Calculated properties

crystal; symmetry; system; functional; remark; e²qQ/h for ⁶⁹Ga [MHz]; quadrupolar asymmetry parameter η_Q; local spin population from Voronoi analysis [electrons]; local s-channel spin population (PAW-sphere projection) [electrons]; local p-channel spin population (PAW-sphere projection) [electrons]; atomic d spin population ρ_d (PAW sphere) [electrons]
ordered Hf0.5Zr0.5O2; #7; Ga_Hf–Sc_Hf center, polar orthorhombic phase, Hf and Zr in alternate (001) planes, charge -1, spin 1/2, about C1 symmetry, nucleus: Ga with 6 O at 1.98 to 2.06 Å, part of the defect, 2.0 Å from the atom with the most spin; HSE06; this charge is never the stable one; 11.6; 0.67; -0.009; -0.005; -0.007; 0.001